crystal & symmetry & system & functional & remark & isotropic ²⁹Si hyperfine coupling a [MHz] & axial ²⁹Si hyperfine coupling b (A∥ = a + 2b) [MHz] \\
\hline
c-silicon & - & $\mathrm{F_{i}}$–$\mathrm{Pt_{Si}}$ pair, charge 0, spin 1/2, about Cs symmetry, nucleus: Si with 4 Si at 2.34 to 2.37 Å, 4.02 Å from the atom with the most spin, mean of 2 alike & DFT-HSE06 & sensitive to the k-mesh; the isotropic part lacks core polarization & -15.7 & -3.10 \\
4H-silicon carbide & - & $\mathrm{Co_{Si}}$ defect, 4H polytype, charge 0, spin 1/2, on the hexagonal site of Si, about Cs symmetry, nucleus: Si with 4 C at 1.88 to 1.90 Å, 3.06 Å from the atom with the most spin, mean of 4 alike & PBEsol on HSE06 geometries & may be spin-contaminated; the isotropic part lacks core polarization & -2.99 & -0.40 \\
alpha-quartz silica & No. 154 & $\mathrm{C_{O}}$–$\mathrm{As_{Si}}$ pair, charge 0, spin 1/2, about C1 symmetry, nucleus: Si with 3 O at 1.60 to 1.63 Å and 1 C at 1.85 Å, 1.85 Å from the atom with the most spin & r²SCAN on HSE06 geometries & the isotropic part lacks core polarization & 51.5 & -2.12 \\